Q: What does harmonic transition-state theory on r2SCAN+rVV10//rev-vdW-DF2 give for the dissociation of adsorbed SiBr2I2 into adsorbed SiBrI2 and adsorbed Br on the Si-terminated (021) surface of C49-TiSi2 (indexed with a < c < b) (remark: the same calculation in rev-vdW-DF2 missed its lab check on barriers; the path may rise further; only an estimate, as no saddle converged)?
A: The log10 of the forward rate constant in s⁻¹ (200 °C) is 12.1, the log10 of the forward rate constant in s⁻¹ (300 °C) is 12.2, the log10 of the forward rate constant in s⁻¹ (400 °C) is 12.3 and the log10 of the reaction probability per collision from the gas (300 °C) is -1.0.